ordered AlSb0.75As0.25 in P-43m, no. 215, Au_Al center, chemically ordered alloy / HSE06 (remark: spin-orbit coupling matters here, and is left out; less sure for a partly filled d or f shell) / trap level Et − Ev (-/0): 0.43 eV / trap depth Ec − Et (-/0): 0.99 eV / trap level Et − Ev (2-/-): 0.89 eV / trap depth Ec − Et (2-/-): 0.53 eV
m-hafnia, (Ti_Hf–Lu_Hf) defect complex, charge +2, spin 3/2, about C1 symmetry, nucleus: Hf with 7 O at 2.03 to 2.29 Å, 2.29 Å from the atom with the most spin / HSE06 (remark: hardly checked against measurements for such a metal; the isotropic part lacks core polarization) / A_iso(¹⁷⁷Hf): -10.4 MHz / axial part (A∥ − A_iso)/2 of the ¹⁷⁷Hf hyperfine tensor: -0.14 MHz
SiC (silicon carbide) in F-43m, no. 216, constant hydrostatic P = −2 GPa, tension ∥ [100], other σij relaxed, σ and ε referenced to the state under P alone / PBEsol (remark: not checked against measurements) / ideal tensile strength (first maximum of the true stress): 89.1 GPa / nominal tensile strain at the stress maximum: 32.5 %
ZrSi2 (zirconium disilicide) in Cmcm, no. 63, Bi_Si center, lowest-energy inequivalent site / optB86b-vdW on r2SCAN geometries (remark: not checked against measurements) / defect formation energy of dissolved Bi, chemical potentials fixed by bulk Bi and bulk Si: 1.83 eV
reaction Ru(EtCp)* + O* → Ru* + cyclo[C(CH2CH3)(O)CHCHCHCH]* on Ru(10-15) / harmonic transition-state theory on optB88-vdW//rev-vdW-DF2 (remark: the same calculation in rev-vdW-DF2 missed its lab check on barriers; an adsorbate's ring lies on the surface, and has nearly left its metal; the saddle is only one stage's, and another may be higher; the barrier may be far too high, as the path may not begin at the reactant's lowest pose; DFT didn't follow the whole path) / log₁₀(k1/s⁻¹), forward step, per site with θ = 1 for each adsorbed reactant, T = 200 °C: -15.5 / log₁₀(k1/s⁻¹), forward step, per site with θ = 1 for each adsorbed reactant, T = 300 °C: -10.5 / log₁₀(k1/s⁻¹), forward step, per site with θ = 1 for each adsorbed reactant, T = 400 °C: -7.1
C (carbon) in Fd-3m, no. 227, (H_i–Be_C) defect complex, spin magnetic moments of 1 and 0 μB in charge states 0 and -1, respectively / HISS / generalised configuration coordinate offset ΔQ between the 0 and -1 charge states: 0.51 amu^½ Å / maximum atomic displacement between charge states 0 and -1: 0.12 Å
single Se atom on free-standing 1H-WS2 (monolayer), two S vacancies, one per face, at the shortest possible distance / RPBE-D3(0) on r2SCAN+rVV10 geometries (remark: barely checked against measurements) / E_ads at the preferred site (vs. isolated atom, > 0 if bound): 4.71 eV / energy relative to an adatom on the pristine sheet, at its deepest site: -3.32 eV
gallium dangling bond back-bonded to three nitrogen atoms near the interface of SiO2 on polar GaN faces, 0.7 Å into the GaN from interface 1, the Ga face, (0001), of GaN against SiO2, total charge +1, reaction: Ga-H + H on an anion → bare Ga + H2 / HSE06 (remark: one path at one site in one model; an end point may not be fully relaxed; r2SCAN's zero-point terms may not suit the hybrids; not checked against measurements) / energy of the transition state measured from the separated neutral dangling bond, H2 gas molecule and hole at the top of the GaN valence band: -3.00 eV
Sn at the coincidence interface of Ru(0001) with bcc Ta(110), one solute atom per 0.76 nm², matched at 6:5 surface cells, rotated by 19.5°, Ta strained by 0.2% and -1.8% / RPBE (remark: the same calculation in r2SCAN missed its lab check; an idealized interface, with no sites tried inside the Ta; the conductor would break within itself first) / Rice-Wang ΔW_sep per solute, solute retained on the cleaved Ru surface (< 0 embrittling): -1.96 eV
gas-phase reaction Rh(iPr-amd)(CO)2 → Rh(iPr-amd)(CO) + CO, iPr-amd: N,N'-diisopropylacetamidinato / a collision-limit estimate on ωB97M-V//PBE0-D3(BJ) (remark: not checked against measurements) / log10 of an upper bound on the high-pressure rate constant in s⁻¹ at 300 °C: 0.2
Pmc21 MgZnO2 doped with 1.3×10^21 cm^-3 Ta on Zn sites (6.25% substitution), ordered alloy, periodic array of neutral dopants, at the undoped r2SCAN lattice, site symmetry m / r2SCAN (remark: not checked against measurements; another form is close in energy, and other methods may prefer it) / free-cell lattice strain along a: 0.288 % / relative change in the b lattice constant if the cell were allowed to relax: 0.137 % / relative change in lattice parameter c on relaxing the cell: 2.028 % / dopant-induced linear strain normalized to dopant density: 6.18 Å^3 / calculated ΔEg from dopant-induced strain only: -0.099 eV
amorphous InGaZnO4 (a-InGaZnO4), O atom (neighbours Ga at 1.85 Å (which has 3 O), Ga at 1.86 Å (6 O), Zn at 1.99 Å (4 O); 3.16 Å from the defect) at an O vacancy holding one H (charge -1; as H on metal; the missing O was bonded to 2 Ga and 1 Zn; nearest metals Ga at 1.5 Å, Ga at 1.5 Å, Zn at 2.0 Å, Zn at 3.8 Å and In at 3.8 Å) / r2SCAN (remark: such values missed their lab check; a learned potential made the glass; metals trap two of the electrons, and in HSE06 such forms are almost never as stable as charge +1) / electric quadrupole coupling constant C_Q of the O-17 nucleus: 3.05 MHz / asymmetry parameter η of the electric field gradient tensor: 0.80
amorphous In-Ga mixed oxide with a molar In-to-Ga ratio of 1:1, Ga atom (bonded to 4 O and 1 H; to 5 O without the defect; 2.08 Å from the defect) at an O vacancy with one H 3.0 Å away (charge +1; as H on metal; the missing O was bonded to 2 In and 2 Ga; the metals nearest to the vacant site are In at 2.2 Å, Ga at 2.4 Å, Ga at 2.4 Å, In at 2.8 Å and Ga at 3.4 Å) / r2SCAN (remark: such values missed their lab check; a learned potential made the glass) / ⁷¹Ga quadrupolar coupling constant C_Q: 21.7 MHz / asymmetry parameter η of the electric field gradient tensor: 0.69
the gas-phase reaction CH3C(CH2)CCH → CH2C(CH2)CCH + H / a collision-limit estimate on CCSD(T)//PBE0-D3(BJ) with Lindemann falloff (remark: not checked against measurements; the program warned about an electronic state) / lg(k_upper / s⁻¹) at 300 °C, 100 Pa of N2: -17.6
ZrO2 (monoclinic, P21/c), lattice-matched to the polar phase's (011) plane under -3% biaxial strain, in its own preferred orientation by energy / LDA (remark: not checked against measurements) / energy relative to the polar orthorhombic Pca2_1 film: -80.2 meV per formula unit
amorphous In-Ga-Zn oxide (In:Ga:Zn = 1:4:1), O atom (bonded to 3 Ga; 2.83 Å from the defect) at an O vacancy (charge +2; the missing O was bonded to 1 In, 1 Ga and 1 Zn; nearest metals Ga at 2.0 Å, Zn at 2.3 Å, In at 2.8 Å, Ga at 3.1 Å and Zn at 3.1 Å) / r2SCAN (remark: such values missed their lab check; a learned potential made the glass; includes a lasting rearrangement of the glass) / electric quadrupole coupling constant C_Q of the O-17 nucleus: 5.47 MHz / asymmetry parameter η of the electric field gradient tensor: 0.03